The (010) surface of Al5As3Sb2 (space group Cm) (6.2 Å film) was studied in HSE, where its electron affinity equals 4.85 eV.

Neutral O in an interstitial position (O_i) in hexagonal ScPt2Sn (space group P6_3/mmc) (32-atom supercell) was studied in r²SCAN, where its density of states within about 0.4 eV of the Fermi level equals 0.372 states/eV per atom.